crystal	symmetry	system	method	remark	calculated E<sub>gap</sub> [eV]
tetragonal Ti<sub>2</sub>MnRh<sub>2</sub>AuGa<sub>2</sub>	P-4m2, tetragonal	-	HSE12+SOC	-	0.00
Mo7Co6	R-3m	+3% uniaxial strain along [1-100]	HSE06	-	0.00
rhombohedral TiVMo<sub>2</sub>O<sub>6</sub>	R3, rhombohedral	uniaxial strain ε = -1% along [0001]	HSE06	doubtful	0.00
tetragonal TiPd<sub>2</sub>In	P4/mmm, tetragonal	-	AM05	-	0.00